{"formula": "P21/c HfO₂ with 3.12% of the cations replaced by Y and 3.12% by Ta", "case": "stress-free, one quasi-random Hf30YTaO64 cell", "xc": "LDA", "mean static permittivity (at fixed strain)": 17.7, "lowest principal static permittivity (at fixed strain)": 14.4, "middle principal static permittivity (at fixed strain)": 18.4, "highest principal static permittivity (at fixed strain)": 20.4}
{"formula": "periodic (111) heterostructure of alternating SrTiO₃ and BaZrO₃ perovskite layers", "case": "3 and 1 cation planes in turn, stress-free, space group R3, pseudocubic axes a ≤ b ≤ c, single domain at 0 K and fixed strain", "xc": "r2SCAN+rVV10 with PBEsol's Born charges and ε∞", "remark": "this method missed its lab check; functionals disagree on how polar it is; the cell is polar, so this may be a frozen ferroelectric's response; omits the quantum motion that keeps real SrTiO3 non-polar", "mean static permittivity": 485, "static permittivity normal to the layers": 214, "static permittivity along a": 510, "static permittivity along b": 460, "static permittivity along c": 484}
{"formula": "Ruddlesden-Popper Sr4Ti3O10", "case": "(001) film at +3% biaxial strain, space group Aea2, the ideal Ruddlesden-Popper cell's axes a ≤ b, single domain at 0 K and fixed strain", "xc": "GGA-PBEsol", "remark": "the same calculation in r2SCAN+rVV10 missed its lab check; the Ruddlesden-Popper cell can't hold tilts that may lower it; the cell is polar, so this may be a frozen ferroelectric's response", "mean static permittivity": 42.0, "static permittivity normal to the film": 27.0, "static permittivity along a": 49.6, "static permittivity along b": 49.6, "static permittivity along c": 27.0}
{"formula": "perovskite SrTiO₃:Ce (1 Ce_Ti per 8 f.u.)", "case": "stress-free, space group R3, pseudocubic axes a ≤ b ≤ c, single domain at 0 K and fixed strain", "xc": "GGA-PBEsol", "remark": "the same calculation in r2SCAN+rVV10 missed its lab check; the cell is polar, so this may be a frozen ferroelectric's response; omits the quantum motion that keeps real SrTiO3 non-polar", "mean static permittivity": 49.0, "static permittivity along a": 49.0, "static permittivity along b": 49.0, "static permittivity along c": 49.0}
{"formula": "Al-doped rutile TiO₂ with 2 Al replacing Ti and 1 O vacancy per 8 formula units", "case": "lowest arrangement found, (110) film clamped to the lattice of IrO2, space group Cm, the ideal rutile cell's axes a ≤ b, single domain at 0 K and fixed strain", "xc": "r2SCAN+rVV10 with PBEsol's Born charges and ε∞", "remark": "this method missed its lab check; the cell is polar, so this may be a frozen ferroelectric's response; undoped rutile TiO2 comes out much too soft", "mean static permittivity": 35.7, "static permittivity normal to the film": 31.4, "static permittivity along a": 34.6, "static permittivity along b": 34.6, "static permittivity along c": 37.9}
{"formula": "nitrogen-doped t-Hf₀.₅Zr₀.₅O₂ (P42/nmc), anion-site dopant fraction 3.12%, compensating oxygen-vacancy fraction 1.56% of O sites", "case": "clamped to the polar phase's (001) plane at 0% biaxial strain, in its own lowest orientation, one quasi-random Hf16Zr16O61N2 cell", "xc": "r²SCAN", "remark": "the same calculation in r2SCAN+rVV10 missed its lab check; the tetragonal cell is distorted, and is tetragonal only on average; linear only in small fields", "mean static permittivity (at fixed strain)": 70.8, "static permittivity normal to the film (at fixed strain, with its fourfold axis in the film's plane)": 149.1, "lowest principal static permittivity (at fixed strain)": 19.6, "middle principal static permittivity (at fixed strain)": 43.4, "highest principal static permittivity (at fixed strain)": 149.4}
{"formula": "(La, Al) co-substituted perovskite SrTiO₃ (1 La on Sr sites and 1 Al on Ti sites per 4 formula units)", "case": "lowest arrangement found, (001) film clamped to the lattice of SrVO3, space group P2, pseudocubic axes a ≤ b, single domain at 0 K and fixed strain", "xc": "GGA-PBEsol", "remark": "the same calculation in r2SCAN+rVV10 missed its lab check; for one orientation of the dopants; omits the quantum motion that keeps real SrTiO3 non-polar", "mean static permittivity": 105, "static permittivity normal to the film": 78.2, "static permittivity along a": 76.4, "static permittivity along b": 161, "static permittivity along c": 78.2}
{"formula": "polar o-phase ZrO₂ with Ge replacing 6.25% of the cations plane by plane, in adjacent cation planes normal to its b axis", "case": "stress-free, Zr30Ge2O64 cell", "xc": "LDA", "remark": "linear only in small fields; functionals disagree widely", "mean static permittivity (at fixed strain)": 26.9, "static permittivity along the long axis a (at fixed strain)": 20.8, "static permittivity along b (at fixed strain)": 27.6, "static permittivity along the polar axis c (at fixed strain)": 32.2}
{"formula": "polar Pca2₁ orthorhombic Hf₀.₅Zr₀.₅O₂", "case": "(101) film at -1% biaxial strain, one quasi-random Hf16Zr16O64 cell", "xc": "LDA", "remark": "not checked against measurements", "mean static permittivity (at fixed strain)": 22.1, "static permittivity normal to the film (at fixed strain)": 21.8, "mean optical permittivity": 5.34, "static permittivity along the long axis a (at fixed strain)": 19.8, "static permittivity along b (at fixed strain)": 23.8, "static permittivity along the polar axis c (at fixed strain)": 22.7}
{"formula": "tetragonal polymorph of HfO₂ (P42/nmc)", "case": "clamped to the polar phase's (101) plane at 0% biaxial strain, in its own lowest orientation", "xc": "GGA-PBEsol", "remark": "the same calculation in r2SCAN+rVV10 missed its lab check; functionals disagree widely", "mean static permittivity (at fixed strain)": 78.5, "static permittivity normal to the film (at fixed strain, with its fourfold axis at about 45° to the film's normal)": 65.4, "lowest principal static permittivity (at fixed strain)": 17.9, "middle principal static permittivity (at fixed strain)": 103.4, "highest principal static permittivity (at fixed strain)": 114.1}
{"formula": "polar orthorhombic (Pca21) ZrO2 with Y on 6.25% of the cation sites and Nb on 6.25% of the cation sites", "case": "stress-free, one quasi-random Zr28Y2Nb2O64 cell", "xc": "r²SCAN", "mean static permittivity (at fixed strain)": 27.0, "static permittivity along the long axis a (at fixed strain)": 22.5, "static permittivity along b (at fixed strain)": 29.3, "static permittivity along the polar axis c (at fixed strain)": 29.1}
{"formula": "monoclinic (P21/c) ZrO2 with Sr on 3.12% of the cation sites and compensating vacancies on 1.56% of the O sites", "case": "clamped to the polar phase's (111) plane at +2% biaxial strain, in its own lowest orientation, one quasi-random Zr31SrO63 cell", "xc": "r2SCAN+rVV10", "remark": "not checked against measurements", "mean static permittivity (at fixed strain)": 21.3, "static permittivity normal to the film (at fixed strain, with its long axis at about 55° to the film's normal, its twofold axis at about 55° to the film's normal and the normal within its obtuse angle)": 22.3, "mean optical permittivity": 4.97, "lowest principal static permittivity (at fixed strain)": 18.3, "middle principal static permittivity (at fixed strain)": 22.3, "highest principal static permittivity (at fixed strain)": 23.1}